## SnAsSe₃ in R3m
r2SCAN+rVV10 results
density: 5.86 g/cm³
energy above competing phases: 81 meV/atom
cohesive energy: 3.16 eV/atom
states at Fermi level: 0.50 per eV per atom

## Ni₃NaGeS₂ in R3̄m
r2SCAN+rVV10 results
density: 4.82 g/cm³
energy above competing phases: 125 meV/atom
cohesive energy: 4.22 eV/atom
states at Fermi level: 0.18 per eV per atom

## Fe₂CdF₆ in C2/m
PBE results
density: 4.66 g/cm³
energy above competing phases: 21 meV/atom
cohesive energy: 3.95 eV/atom

## BaVF6 in P-1
r2SCAN+U results
density: 4.52 g/cm³
energy above competing phases: -91 meV/atom

## RuCrSr₂O₆ in P4/mcc
r2SCAN+U results
density: 5.98 g/cm³
energy above competing phases: 26 meV/atom

## Li2FeVO4 in Cm
r2SCAN results
density: 4.42 g/cm³
cohesive energy: 5.21 eV/atom

## MnPb₂F₆ in Cmce
r2SCAN+U results
density: 7.58 g/cm³
energy above competing phases: 18 meV/atom
measured: MnPb2F6 (tetragonal, P42/nbc): density 7.19 g/cm³ (powder, X-ray density)

## GaFeSc₂ in Fm3̄m
r2SCAN results
density: 4.96 g/cm³
energy above competing phases: 145 meV/atom
cohesive energy: 4.21 eV/atom
states at Fermi level: 0.61 per eV per atom

## Fe6Ni2C in Fm-3m
r2SCAN results
density: 7.84 g/cm³
energy above competing phases: 178 meV/atom
cohesive energy: 4.87 eV/atom
states at Fermi level: 0.71 per eV per atom

## PtAl2MoO6 in Cmmm
r2SCAN results
density: 7.61 g/cm³
cohesive energy: 5.79 eV/atom
states at Fermi level: 0.119 per eV per atom

## CuCr5S8 in Cm
r2SCAN results
density: 4.06 g/cm³
energy above competing phases: 21 meV/atom
cohesive energy: 4.16 eV/atom

## CuRbF₄ in I4/mcm
r2SCAN results
density: 3.66 g/cm³
energy above competing phases: 37 meV/atom
cohesive energy: 3.47 eV/atom

## HfTa3Se2 in P4mm
r2SCAN+rVV10 results
density: 12.53 g/cm³
energy above competing phases: 66 meV/atom
cohesive energy: 6.89 eV/atom
states at Fermi level: 0.37 per eV per atom

## KIBr2 in Pnma
r2SCAN+rVV10 results
density: 3.98 g/cm³
energy above competing phases: -28 meV/atom
cohesive energy: 2.39 eV/atom

## RbAgFe2O4 in P6322
r2SCAN+U results
density: 4.81 g/cm³
energy above competing phases: 192 meV/atom

## IrOsHfY in P4mm
PBE results
density: 14.37 g/cm³
energy above competing phases: 82 meV/atom
cohesive energy: 7.23 eV/atom
states at Fermi level: 0.27 per eV per atom

## CuPb₄O₅ in P2₁/m
r2SCAN results
density: 7.85 g/cm³
energy above competing phases: 37 meV/atom
cohesive energy: 4.05 eV/atom

## MnSr₂Na₂Te₄ in P4₂/mmc
r2SCAN results
density: 4.39 g/cm³
energy above competing phases: 38 meV/atom
cohesive energy: 3.41 eV/atom

## GaCo₄Y in P6̄m2
r2SCAN results
density: 7.68 g/cm³
cohesive energy: 4.49 eV/atom
states at Fermi level: 0.674 per eV per atom

## Mn₁₀Tb₃Na₂₃O₃₆ in P1
r2SCAN+U results
density: 4.55 g/cm³
energy above competing phases: 50 meV/atom

## CoKO₃ in P6₃/mmc
r2SCAN results
density: 3.61 g/cm³
cohesive energy: 4.00 eV/atom
states at Fermi level: 0.46 per eV per atom

## Cs2TlScBr6 in Fm-3m
r2SCAN+rVV10 results
density: 4.37 g/cm³
energy above competing phases: 33 meV/atom
cohesive energy: 3.52 eV/atom

## MnPtC₂N₂ in C2/m
r2SCAN results
density: 6.83 g/cm³
energy above competing phases: 296 meV/atom
cohesive energy: 5.58 eV/atom
states at Fermi level: 0.09 per eV per atom

## WNbKO₆ in Cm
r2SCAN results
density: 5.40 g/cm³
energy above competing phases: 40 meV/atom
cohesive energy: 6.15 eV/atom